{"compound": "polar orthorhombic (Pca21) ZrO2 with La on 6.25% of the cation sites and Cl on 3.12% of the anion sites", "system": "stress-free, one quasi-random Zr30La2O62Cl2 cell, uniform polarization reversal through the tetragonal structure", "method": "r²SCAN+rVV10", "volume per cation site (at the transition state) [Å³]": 35.49, "calculated band gap (at the transition state) [eV]": 4.19}
{"compound": "antipolar orthorhombic (Pbca) Hf0.5Zr0.5O2 with Al on 6.25% of the cation sites and Ta on 6.25% of the cation sites", "system": "clamped to the polar phase's (001) plane at +2% biaxial strain, in its own lowest orientation, one quasi-random Hf14Zr14Al2Ta2O64 cell", "method": "r²SCAN+rVV10", "volume per cation site [Å³]": 33.43, "mean in-plane stress (positive if tensile) [GPa]": 7.8}
{"compound": "polar orthorhombic (Pca21) HfO2 with Be on 3.12% of the cation sites and compensating vacancies on 1.56% of the O sites", "system": "clamped to the polar phase's (111) plane at 0% biaxial strain, in its own lowest orientation, one quasi-random Hf31BeO63 cell", "method": "r²SCAN+rVV10", "volume per cation site [Å³]": 33.09, "mean in-plane stress (positive if tensile) [GPa]": -0.3}
{"compound": "polar orthorhombic (Pca21) Hf0.5Zr0.5O2 with N on 3.12% of the anion sites and compensating vacancies on 1.56% of the O sites", "system": "(111) film at +2% biaxial strain, one quasi-random Hf16Zr16O61N2 cell, uniform polarization reversal through the tetragonal structure", "method": "r²SCAN+rVV10", "volume per cation site (at the transition state) [Å³]": 34.15, "calculated band gap (at the transition state) [eV]": 3.83}
{"compound": "AlN in the flat-layer P6_3/mmc-type hexagonal structure (planarity imposed), with Li on 16.7% and Ta on 16.7% of cation sites", "system": "stress-free, one quasi-random Al32Li8Ta8N48 cell", "method": "r²SCAN+rVV10", "volume per cation site [Å³]": 20.82, "c/a ratio": 1.267}
{"compound": "antipolar orthorhombic (Pbca) HfO2 doped with 6.25 cat.% Sc, charge-compensated by oxygen vacancies on 1.56% of the O sites", "system": "clamped to the polar phase's (001) plane at +1% biaxial strain, in its own lowest orientation, one quasi-random Hf30Sc2O63 cell", "method": "r²SCAN+rVV10", "volume per cation site [Å³]": 33.18, "mean in-plane stress (positive if tensile) [GPa]": 3.1}
{"compound": "wurtzite AlN with 8.33% Sr and 8.33% Ti on the cation sublattice", "system": "stress-free, one quasi-random Al40Sr4Ti4N48 cell, lowest unconstrained path found for polarization reversal in 48 formula units", "method": "r²SCAN+rVV10", "volume per cation site (at the transition state) [Å³]": 22.63, "c/a ratio (at the transition state)": 1.580, "calculated band gap (at the transition state) [eV]": 1.64}
{"compound": "polar orthorhombic (Pca21) HfO2 with Sc on 12.5% of the cation sites and Mo on 6.25% of the cation sites", "system": "stress-free, one quasi-random Hf26Sc4Mo2O64 cell", "method": "r²SCAN+rVV10", "volume per cation site [Å³]": 33.00, "mean polar displacement of the anions from their fluorite sites [Å]": 0.268}